crystal; case; method; remark; result
bare monoclinic-phase HfO2 (001) substrate; "Si atom (in C6H15O3Si; bonded to 3 O, and to O of the surface) of reacted Si(OEt)4 (split into C6H15O3Si (on Hf and O) and C2H5O (on Hf)), coverage 0.95 per nm²"; HSE06 ΔSCF on r2SCAN+rVV10 geometries; "its lab check passed, but had no case like this; the surface is metastable, as it has a lower form; other products may be lower"; core-level Si 2p3/2 binding energy (from the vacuum level of the adsorbate-free surface, calibrated to one measured line) 108.92 eV
α-quartz SiO2(0001) with Si–O–Si bridges closing the surface and no hydroxyls; Al atom (bonded to 3 Cl, and to O of the surface) of intact adsorbed AlCl3, coverage 0.70 per nm²; r2SCAN+rVV10; -; "shortest bond length Al-Cl 2.09 Å; longest bond length Al-Cl 2.10 Å; bond length Al-O (to the surface) 2.06 Å; height above the adsorbate-free surface's top heavy atom 2.2 Å"